Computed values

r²SCAN+rVV10 predicts that Pr₉Sb₅O₅ (space group #85) has an imaginary part of the interband dielectric function at 0.5 eV of 6.6, an imaginary part of the interband dielectric function at 0.75 eV of 2.3, an imaginary part of the interband dielectric function at 1 eV of 2.1, an imaginary part of the interband dielectric function at 1.25 eV of 2.1, an imaginary part of the interband dielectric function at 1.5 eV of 2.7 and an imaginary part of the interband dielectric function at 2 eV of 6.5.
r²SCAN+rVV10 shifted to the HSE06 gap predicts that LiAgPuBr6 (space group P-31c) has a RI (long-wavelength limit) of 2.17, an electronic dielectric constant of 4.71, a refractive index at 589 nm of 2.39, a birefringence Δn at long wavelengths of 0.058, an optical birefringence at 589 nm of 0.162 and a direct absorption onset at α = 1 μm⁻¹ of 1.62 eV.
r2SCAN gives AlGa₂Cu₈ (space group #12) a real part of the relative permittivity at 633 nm of -11 and an ε_2 at 633 nm of 9.9.
r2SCAN predicts that RuFe₃ (space group #123) has an imaginary part of the interband dielectric function at 3 eV of 25 and an imaginary part of the interband dielectric function at 5 eV of 7.4.
r2SCAN gives Ru₆Zr₅Hf (space group #71) an imaginary part of the interband dielectric function at 0.5 eV of 23, an imaginary part of the interband dielectric function at 0.75 eV of 40, an imaginary part of the interband dielectric function at 1 eV of 27, an imaginary part of the interband dielectric function at 1.25 eV of 24, an imaginary part of the interband dielectric function at 1.5 eV of 24 and an imaginary part of the interband dielectric function at 2 eV of 23.
r²SCAN + spin-orbit coupling predicts that tetragonal tungsten trioxide (space group #130) has a spin splitting of the valence band of 0.00 meV, an α (VB spin splitting) of 0.00 eV Å, a conduction-electron spin splitting of 0.00 meV and a conduction-band spin-splitting coefficient α of 0.00 eV Å.
r2SCAN gives Al₃Zn₄Ag₂ (space group #12) a partial DOS of Ag 4d states at E_F per eV and Ag atom of 0.049, a partial DOS of Zn 3d states at E_F per eV and Zn atom of 0.010 and a partial DOS of Al 3p states at E_F per eV and Al atom of 0.27.
r²SCAN+U shifted to the HSE06 gap predicts that MnCuTe₄O₁₀ (space group #133) has a direct absorption onset at α = 1 μm⁻¹ of 3.37 eV, a calculated excess of the optical onset over the energy gap of 0.04 eV, a direct absorption onset at α = 10 μm⁻¹ of 3.92 eV, a direct absorption coefficient at 589 nm of 0.00 per μm and an ideal solar cell efficiency η (thickness L = 0.5 μm, direct absorption) of 1.5 %.
r2SCAN gives GaRu₅Mg₂Si₂ (space group #127) an average volume per atom of 15 A^3/atom.
r²SCAN+U shifted to the HSE06 gap predicts that NiP₃O₉ (space group #2) has a principal refractive index at 589 nm (47° from b) of 0.32, an index of refraction at 589 nm for light polarized 31° from the c-axis of 1.55 and a principal refractive index at 589 nm (35° from a) of 1.76.
r2SCAN predicts that BePt₄Th₂Si₃ (space group #115) has a bare plasma frequency ω_pl of 3.78 eV, a Fermi-surface rms average of v_F of 4.22 ×10⁵ m/s, an interconnect figure of merit ρλ of 15.3 ×10⁻¹⁶ Ω m², a lowest plasma frequency ω_p of 2.56 eV, a plasma frequency along the direction where it is highest of 4.26 eV and a best-axis ρλ of 12.1 ×10⁻¹⁶ Ω m².
r²SCAN+U gives AgCdMnCl6 (space group P-31c) a mean Ag Bader volume of 18.2 Å^3, a mean Cd Bader volume of 15.9 Å^3, a mean Mn Bader volume of 10.2 Å^3 and a mean Cl Bader volume of 27.6 Å^3.
r2SCAN predicts that NiZr₂P (space group #38) has an enthalpy of formation of -1.1 eV/atom.
r2SCAN predicts that InRh₄Ba₂Sb₃ (space group #115) has a modulus of the indium nuclear quadrupole coupling e²Qq/h of 38.0 MHz and a highest nuclear quadrupole resonance frequency of indium of 6.33 MHz.
r2SCAN gives BaSr2Ga2 (space group P4/mbm) a mass per unit volume of 4.17 g/cm3.
r²SCAN+U gives IrFeK₂O₆ (space group #225) a reflectance at 450 nm of 29 %, a reflectance at 550 nm of 36 %, a reflectance at 633 nm of 29 % and a reflectance at 650 nm of 31 %.